DFT results

compound	symmetry	system	theory	result
β-trisilicon tetranitride	P6$_{3}$/m	at 10 GPa	rSCAN	hole effective mass (harmonic mean over directions) 0.997 m0
C1 N2 Nb2 Ta1	C2	+3.6% biaxial strain in the (100) plane	PET-OMat-S (machine-learned potential)	E$_{strain}$ 48.09 meV atom⁻¹; avg. in-plane stress (+ = tension) 18.41 GPa